Computed values

According to r²SCAN+SOC, thorium telluride (ThTe$_3$) (P2$_1$/m, #11) (remark: The undoped crystal's own electrons and holes change the coefficient by 10 μV/K or more up to 10¹⁹ per cm³ at 600 K and up to 10²⁰ at 900 K, and the second set's often at heavier doping and lower temperature too. Those values, of which some even have their sign reversed, hang on the gap, and on giving electrons and holes the same relaxation time. r2SCAN usually makes a gap too narrow. HSE06 gives these bands a gap of 0.76 eV) has a undoped conductivity over relaxation time (best conducting, 300 K) of 0.00046 ×10¹⁸ per Ω m s, a undoped conductivity over relaxation time (best conducting, 600 K) of 0.23 ×10¹⁸ per Ω m s, a undoped conductivity over relaxation time (best conducting, 900 K) of 2.5 ×10¹⁸ per Ω m s, a undoped conductivity over relaxation time (second, 300 K) of 9e-05 ×10¹⁸ per Ω m s, a undoped conductivity over relaxation time (second, 600 K) of 0.033 ×10¹⁸ per Ω m s and a undoped conductivity over relaxation time (second, 900 K) of 0.30 ×10¹⁸ per Ω m s.
At the r2SCAN level, gallium aluminum nitride (GaAl$_3$N$_4$) (Pm, #6) shows a static dielectric constant of 8.6.